Simulation summary

compound, symmetry, case, theory, remark, result
amorphous In-Zn-O with In:Zn = 1:2, -, "O atom (neighbours Zn at 1.98 Å (which has 4 O), Zn at 2.01 Å (3 O), In at 2.14 Å (6 O), In at 2.15 Å (6 O); 2.64 Å from the defect) at an O vacancy holding one H (charge -1; as H on metal; the missing O was bonded to 4 Zn; nearest metals Zn at 1.7 Å, Zn at 1.7 Å, Zn at 1.9 Å, Zn at 2.3 Å and Zn at 3.2 Å)", r2SCAN ΔSCF, "not checked against measurements; a learned potential made the glass; it may ionize in a larger cell; metals trap two of the electrons, and in HSE06 such forms are almost never as stable as charge +1; without the cell's charged background, about 0.2 eV higher per unit of positive charge", core-level O 1s binding-energy shift (relative to its element's mean in the defect-free film) -0.09 eV
CuAu-I ordered InGaAs2, P-4m2, "complex formed by a H interstitial defect and a S dopant on an As site, In and Ga in alternate (001) planes (the real alloy is mostly random), charge 0, Cs symmetry, local vibrational mode: the 3rd highest of 5, a bend or wag of H across its bond to Ga", PBEsol at r2SCAN's lattice, -, "harmonic wavenumber (64-site cell, one k-point) 654 cm-1"
α-Al2O3, -, "complex formed by a Mg dopant on an Al site and a La dopant on an Al site, charge -1, atom: O with 2 Al at 1.78 to 1.89 Å, 1 Mg at 2.00 Å and 1 La at 2.12 Å, 2.0 Å from the defect", r2SCAN ΔSCF, such values missed their lab check, core-level O 1s binding-energy shift (relative to the perfect crystal) -1.43 eV; initial-state part of the O 1s shift (relative to the perfect crystal) -1.29 eV; final-state (screening) part of the O 1s shift (relative to the perfect crystal) -0.14 eV
gas-phase adduct of NbCl5 with CH3SH preceding protonolysis to Nb(CH3S)Cl4 and HCl, -, total electron spin 0, ωB97X-D3(BJ), -, Nb-Cl distance (bond that the reaction breaks) 2.32 Å; Nb-Cl Mayer bond order (bond that the reaction breaks) 1.08; H-S distance (bond that the reaction breaks) 1.34 Å; H-S Mayer bond order (bond that the reaction breaks) 0.94; Nb-S distance (bond that the reaction forms) 2.70 Å; Nb-S Mayer bond order (bond that the reaction forms) 0.54
zinc-blende GaAs, F-43m, "W on Ga's site, in its lowest form at each charge", DFT-HSE06, -, "relaxation volume (charge +1, Fermi level at the valence band top) 5.1 Å³; relaxation volume (charge +1, Fermi level at the conduction band bottom) 23.8 Å³; slope of the formation energy with tensile biaxial strain in the (001) plane (charge +1, Fermi level at the valence band top) -26 meV/%; slope of the formation energy with tensile strain under uniaxial stress along [110] (charge +1, Fermi level at the valence band top) -13 meV/%"
WCl5/GaN(0001) with OH and H2O on the top-layer Ga atoms in a 3:1 ratio, -, "coverage 0.95 per nm², reacted: split into WOCl4 (with O from the surface, unbound) and Cl (on Ga), 1 W-Cl bond opened", RPBE-D3//r2SCAN+rVV10, "not checked against measurements; the slab has an unscreened polarization field; the surface is metastable, as it has a lower form; other products may be lower", reactive adsorption energy from the gas (negative if exothermic) -2.08 eV
adsorbate-free wurtzite-type ZnO(10-10), -, "surface Zn atom (bonded to 3 O, and to O of the adsorbate; level with the adsorbate-free surface's top heavy atom; one of 2 alike) beside reacted hexafluoroacetylacetone (enol) (split into C5HF6O2 (on Zn) and H (on O)), at a coverage of 0.75/nm²", r2SCAN ΔSCF on r2SCAN+rVV10 geometries, "its lab check passed, but had no case like this; other products may be lower", core-level Zn 2p3/2 binding-energy shift (relative to the substrate's own line) 0.22 eV; initial-state part of the Zn 2p3/2 shift (relative to the substrate's own line) 0.06 eV; final-state (screening) part of the Zn 2p3/2 shift (relative to the substrate's own line) 0.16 eV
amorphous In-Zn-O with In:Zn = 5:1, -, "In atom (with a share of the trapped electrons; neighbours O at 2.13, 2.25, 2.26 and 2.40 Å; nearest metal In at 2.89 Å; 1.94 Å from the defect) at an O vacancy with one H 3.7 Å away (charge -1; as H on metal; the missing O was bonded to 3 In; the metals nearest to the vacant site are In at 1.9 Å, In at 2.0 Å, In at 2.4 Å, In at 2.7 Å and Zn at 4.0 Å)", DFT-r2SCAN, "such values missed their lab check, which had only other elements; a learned potential made the glass; the structure isn't a minimum in HSE06; it may ionize in a larger cell; metals trap two of the electrons, and in HSE06 such forms are almost never as stable as charge +1", quadrupole coupling C_Q of ¹¹⁵In -221 MHz; field-gradient asymmetry η 0.81
bare Pt(111), -, "reaction F* + BF2* → BF3 (ligand's removal by a reducing agent's fragment; following BF3 → BF2* + F*; the grafted B is bonded to one Pt of the surface), 1.07 nm² cell", RPBE//r2SCAN+rVV10, not checked against measurements; its electronic state is in doubt, "reaction energy (to the separated products) -1.64 eV; reaction energy (to the adsorbed products, before desorption) -1.44 eV; desorption energy of the gaseous product -0.21 eV"
elementary step C2H5* + * → C2H4* + H* on NiAl(100) with Al termination, -, -, rev-vdW-DF2, not checked against measurements, reaction energy (each species adsorbed separately) -0.39 eV
the reaction CHCHCCHCCH* + O* → CHCCHCCHC* + OH* on Rh(100), -, -, harmonic transition-state theory on RPBE//rev-vdW-DF2, -, "log10 of the forward rate constant in s⁻¹ (200 °C, per site at unit coverages) 1.2; log10 of the forward rate constant in s⁻¹ (300 °C, per site at unit coverages) 3.1; log10 of the forward rate constant in s⁻¹ (400 °C, per site at unit coverages) 4.5; log10 of the backward rate constant in s⁻¹ (300 °C, per site at unit coverages) 2.4"
polar orthorhombic (Pca21) ZrO2 with Ba on 6.25% of the cation sites and compensating vacancies on 3.12% of the O sites, -, "(001) layer, -2% biaxial strain, one quasi-random Zr30Ba2O62 structure, lowest polarization-inversion path found with no constraint on the path, 32 formula units", DFT (LDA), not checked against measurements; the path passes a structure below both polar states, switching barrier 11.1 meV per formula unit
4H-SiC, P63mc, "Mg on Si's site next to O on C's site, 4H polytype, charge -1, Cs symmetry, atom: the defect's O, with 2 Si and 1 Mg as neighbours", DFT-r2SCAN, -, "on-site force constant (stiffest axis, with all other atoms held) 22.1 eV/Å²; on-site force constant (middle axis, with all other atoms held) 15.5 eV/Å²; on-site force constant (softest axis, with all other atoms held) 7.73 eV/Å²"
HfZrO4, Pc, "complex formed by a vacancy on the O sublattice and a Ga dopant on a Hf site, on the O sublattice with 2 Hf and 1 Zr neighbours, average bond length 2.11 Å, total magnetization 1 μB for q = 0 and 0 μB for q = -1", HISS, one charge is never the lowest (negative U); the host also self-traps holes; such values missed their lab check, vertical emission energy if radiative (hole capture at charge -1) 2.14 eV; vertical photoionization energy (hole release from charge 0) 5.69 eV
Re, P63/mmc, Nb solute atom at an Re lattice site near the I2 SF on (0001), DFT-r2SCAN, -, Bader charge of Nb (on the site nearest the fault plane) 1.18 e; distance from Nb to its nearest atom (on the site nearest the fault plane) 2.785 Å; Bader charge of Nb (far from the fault) 1.18 e; distance from Nb to its nearest atom (far from the fault) 2.797 Å; relaxation volume (far from the fault) 3.6 Å³
surface reaction HfCl* + H* = Hf* + HCl* on the Hf/N-terminated (100) facet of HfN, -, -, RPBE//rev-vdW-DF2, "freeing the products takes more than this barrier; a lower minimum lies just before the saddle; only an estimate, as no saddle converged; a reactant or product has no intact minimum", activation barrier from the separately adsorbed reactants 3.12 eV
NiF2 surface with (110) orientation, -, "reaction Ni* + F* + Ga(NMe2)3(g) → Ni(NMe2)* + GaF(NMe2)2(g) at a top Ni atom (originally bonded to 5 F), periodic surface cell, 1.20 nm² in area", r2SCAN+rVV10, not checked against measurements, reaction energy of the ligand's uptake 0.56 eV
gaseous Pt(C8H8F6NO2)2 (C8H8F6NO2 has SMILES COCCN=C(C=C([O-])C(F)(F)F)C(F)(F)F), -, "from the crystal with space group P-1, 2 formula units per primitive cell, hypothetical packing copied from the Pd analogue, an ordered model of a disordered crystal", rev-vdW-DF2, -, lowest harmonic wavenumber 14 cm-1
H2O(ads) → OH(ads) + H(ads) on Al/Cu-terminated θ-CuAl2(101), -, -, optB88-vdW//rev-vdW-DF2, the same calculation in rev-vdW-DF2 missed its lab check, activation barrier from the adsorbed reactant 0.40 eV; energy of the transition state relative to the gas-phase reactant -0.14 eV
amorphous phase of In-Ga-Zn-O with 2:1:3 cation stoichiometry, -, "H atom (neighbours In at 1.74 Å (which has 4 O); nearest O at 2.39 and 2.64 Å) at an O vacancy holding two H (charge 0; as two H on metals; the missing O was bonded to 4 In; nearest metals In at 2.2 Å, In at 2.3 Å, In at 2.4 Å, In at 2.8 Å and Zn at 3.0 Å)", DFT-r2SCAN, "such values missed their lab check, which had only other elements; a learned potential made the glass", quadrupole coupling C_Q of ²H 0.057 MHz; field-gradient asymmetry η 0.02
Cl loss from SiH3Cl* to give SiH3* and Cl* on the Si-terminated (112) facet of tetragonal-phase MoSi2 already carrying 6.5 Br adatoms per nm², -, slab area 1.24 × 10⁻¹⁴ cm² per cell, optB88-vdW//rev-vdW-DF2, "the same calculation in rev-vdW-DF2 missed its lab check on clean surfaces' barriers; the surface itself rearranges; the layer rearranges into a higher form than its reference, and a lower one may exist; the layer has a lower arrangement that the search missed; the barrier may be too high, as the path starts above the reactants' lowest state", reverse activation barrier from the separately adsorbed products 1.99 eV
HfC, Fm-3m, "under (001)[110] shear, all other stress components relaxed", DFT-r2SCAN, -, strain normal to the plane (at 1.4% shear strain) 0.0 %; strain normal to the plane (at 3.5% shear strain) 0.0 %; strain normal to the plane (at 7% shear strain) 0.1 %; strain normal to the plane (at 10.5% shear strain) 0.3 %; strain normal to the plane (at 14% shear strain) 0.6 %; strain normal to the plane (at 17.5% shear strain) 1.0 %
aqueous cleavage of the Si-O bond of the silicon oxynitride cluster model Si(NH2)(OH)2-OSiH3 by HF2⁻ with NH4⁺, -, "1 M pre-complexed etchant, +3 explicit H2O, associative route", PBE0-D3(BJ)/SMD//B3LYP-D4, "this method missed its lab check; probably overstates the barrier, as another protonated group would leave first; a lower path may exist", "Gibbs energy barrier at 25 °C (largest rise from the reactants or any minimum reached first) 63.4 kJ/mol; log10 of the Eyring rate per bond in s⁻¹ (25 °C, 1 mol/L of preassociated etchant) 1.7"
amorphous SiO2 with 4.1 F/nm², -, "etch step (*O)3SiF + H(g) → (*O)2SiHF + *O• (H• breaking the Si-O back bond, from the Si side), four-coordinate silicon site, initial bond distances 1.56 Å to fluorine and 1.61, 1.62 and 1.63 Å to oxygen, 1.45 nm² cell", HSE06-D3(BJ)//r2SCAN+rVV10 with a CCSD(T) cluster correction, "this method missed its lab check on barriers; one patch of a glass that a learned potential made; one site of one small amorphous model; semilocal DFT tends to lower or remove radicals' barriers; the surface is metastable, as it has a lower form", activation barrier (from the adsorbed state) 2.98 eV; transition-state energy (relative to the separated reactants) 2.96 eV; reverse barrier 1.83 eV; overall barrier (largest rise from any state to a later one) 2.98 eV